{"compound": "non-crystalline In-Zn oxide of metal composition In:Zn = 1:1", "system": "In atom (bonded to 5 O; to 6 O without the defect; 2.39 Å from the defect) at an O vacancy (charge 0; the missing O was bonded to 4 In; nearest metals In at 1.4 Å, In at 2.0 Å, In at 2.4 Å, In at 2.5 Å and Zn at 3.3 Å)", "method": "LAK on r²SCAN geometries", "remark": "such values missed their lab check, which had only other elements; a learned potential made the glass", "¹¹⁵In nuclear quadrupole coupling constant (C_Q) [MHz]": -234}
{"compound": "zircon-type hafnium(IV) silicate", "system": "vacant Si site paired with P at the Si position, q = -3, point group C1", "method": "RPBE at r²SCAN's lattice", "remark": "the structure may be metastable in r2SCAN", "mean P–O distance (defect P to 4 O neighbours) [Å]": 1.544}
{"compound": "the gas-phase dissociative ionization e⁻ + SnCl2(OEt) → SnCl2 + OEt⁺ (rearranged) + 2 e⁻", "method": "CCSD(T)//ωB97X-D3(BJ)", "remark": "not checked against measurements", "thermodynamic threshold (T = 0 K) [eV]": 7.69}
{"compound": "non-crystalline In-Ga oxide of metal composition In:Ga = 3:1", "system": "In atom (with a share of the trapped electrons; neighbours O at 2.12, 2.14, 2.17, 2.23 and 2.24 Å; nearest metal In at 2.95 Å; 2.17 Å from the defect) at an O vacancy with one H 2.6 Å away (charge -1; as H on metal; the missing O was bonded to 3 In; the metals nearest to the vacant site are In at 1.6 Å, In at 2.2 Å, In at 2.5 Å, In at 2.8 Å and Ga at 3.0 Å)", "method": "r²SCAN ΔSCF", "remark": "not checked against measurements; a learned potential made the glass; it may ionize in a larger cell; metals trap two of the electrons, and in HSE06 such forms are almost never as stable as charge +1; without the cell's charged background, about 0.2 eV higher per unit of positive charge", "In 3d chemical shift in binding energy, referenced to the average of all In sites in the defect-free film [eV]": -0.40}
{"compound": "bare, unpassivated (-111) surface of the monoclinic polymorph of ZrO2", "system": "N atom (bonded to 2 C and Si) of intact adsorbed SiH(NMe2)3, at a coverage of 0.75/nm²", "method": "HSE06 ΔSCF on r²SCAN+rVV10 geometries", "remark": "not checked against measurements", "N 1s CLS (ref.: N bonded to 2 C and Si in SiH(NMe2)3 gas) [eV]": -0.71}
{"compound": "tetragonal germanium oxide", "system": "Rh at the Ge position, charge 0, spin 1/2, about D2h symmetry", "method": "PBEsol on HSE06 geometries", "total spin-up minus spin-down population of the Ge atoms [electrons]": -0.01, "total spin-up minus spin-down population of the O atoms [electrons]": 0.45, "total spin-up minus spin-down population of the Rh atoms [electrons]": 0.56}
{"compound": "indium gallium zinc oxide (InGaZnO4)", "space_group": "P2/m, no. 10", "system": "Zn on the Ga site paired with Li at the Zn position, Ga and Zn ordered in rows, charge -1, spin 1/2, about C1 symmetry, nucleus: O with 2 Ga at 1.85 to 1.90 Å and 1 Zn at 1.99 Å, 2.83 Å from the atom with the most spin", "method": "HSE", "integrated p spin density inside the atomic PAW sphere [electrons]": 0.023}
{"compound": "(01-12) surface of α-AlF3 at its hexacoordinate site", "system": "reaction Al* + en(g) → Al(en)* (en = ethylenediamine) at a top Al atom (originally bonded to 6 F), cell area 1.92 nm²", "method": "r²SCAN+rVV10", "remark": "not checked against measurements", "reaction energy of the ligand's uptake [eV]": -4.00}
{"compound": "zinc-blende SiGe", "space_group": "F-43m", "system": "Mn on Si's site, an ordered alloy, charge 0, spin 3/2, about C3v symmetry, nucleus: Ge with 4 Si at 2.40 to 2.41 Å, 6.05 Å from the atom with the most spin, mean of 6 alike", "method": "r²SCAN on HSE06 geometries", "remark": "may be spin-contaminated; sensitive to the k-mesh", "net unpaired spin inside the atomic Voronoi polyhedron [electrons]": -0.020}
{"compound": "the reaction Al(CH3)2Cl* → Al(CH3)Cl* + CH3* on Al-terminated θ-CuAl2(001) precovered with 8.2 Cl per nm²", "system": "1.46 nm² cell", "method": "optB88-vdW//rev-vdW-DF2", "remark": "the same calculation in rev-vdW-DF2 missed its lab check on clean surfaces' barriers; the surface itself rearranges; the layer rearranges into a higher form than its reference, and a lower one may exist; only an estimate, as no saddle converged; it binds differently on the clean surface", "coverage-induced shift of the transition-state energy from its clean-surface value, both relative to the gas phase [eV]": 2.43}
{"compound": "amorphous SiOCN with 11% H (modelled as Si40O40N18C10H14)", "system": "reaction Si-N + HBr → Si-Br + H-N of one molecule with one Si-N bond, lowest found in a search over such bonds", "method": "PBE0-D3(BJ) on r²SCAN+rVV10 geometries", "remark": "the same calculation in r2SCAN+rVV10 missed its lab check on reaction energies; the glass is a bond-switching model", "product-state energy with the free molecule plus empty glass as the zero of energy (negative = more stable) [eV]": -1.03}
{"compound": "bare Cu(100) surface", "system": "ordered monolayer of the carboxylic acid C12H22O2 (R-COOH → RCOO* + ½ H2, R = undec-10-enyl), coverage 3.94 molecules nm⁻², 1 per surface cell", "method": "rev-vdW-DF2", "remark": "not checked against measurements", "per-molecule reaction energy ΔEr (from the uncoated surface and gaseous reactant, ΔEr < 0 favorable) [eV]": -1.72, "reaction energy per unit area relative to the uncoated surface and gas-phase molecules (negative = favorable) [eV/nm²]": -6.8, "substrate workfunction (WF) before SAM deposition [eV]": 4.84}
{"compound": "intermediate in the aqueous cleavage of the Zn-O bond of Zn(OH)(H2O)2-OGa(OH)2(H2O) (a cluster model of an oxide of In, Ga, Zn or Sn, such as IGZO or ITO) by HF", "system": "3 further explicit waters, etchant at 1 mol/L, a path on which the metal first binds the new group; at this point: with the bond whole and a new group other than water on the metal", "method": "ωB97M-V/SMD//B3LYP-D4", "Zn-O Wiberg bond order (bond to the leaving group)": 0.12, "Zn–F Wiberg index for the newly created bond": 0.14}
{"compound": "the reaction NH3* → NH2* + H* on Rh(111) precovered with 1.9 (MeCp) per nm²", "system": "1.57 nm² cell", "method": "optB88-vdW//rev-vdW-DF2", "remark": "the same calculation in rev-vdW-DF2 missed its lab check on clean surfaces' barriers", "energy barrier for the surface reaction from the adsorbed initial state [eV]": 1.32, "ETS − E(separately adsorbed products) [eV]": 1.19, "ETS − E(gas-phase reactant) [eV]": 0.43}
{"compound": "wurtzite gallium mononitride", "space_group": "P63mc, no. 186", "system": "In at the Ga position paired with F at the N position, charge +1, spin 1/2, about Cs symmetry, nucleus: Ga with 3 N at 1.90 to 1.91 Å and 1 F at 2.10 Å, 3.33 Å from the atom with the most spin, mean of 2 alike", "method": "PBEsol on HSE06 geometries", "remark": "this charge is never the stable one; the isotropic part lacks core polarization", "isotropic hyperfine parameter a(⁶⁹Ga) [MHz]": 69.4, "dipolar hyperfine coupling T(⁶⁹Ga) (A∥ = A_iso + 2T) [MHz]": 11.3}
{"compound": "a-In–Ga–Zn–O with cation ratio In:Ga:Zn = 1:4:1", "system": "O atom (bonded to 2 Ga and 2 Zn at 1.87 to 2.33 Å), defect-free quenched configuration #3", "method": "r²SCAN", "remark": "such values missed their lab check; a learned potential made the glass", "¹⁷O C_Q [MHz]": 4.77, "asymmetry parameter of the nuclear quadrupole interaction": 0.09}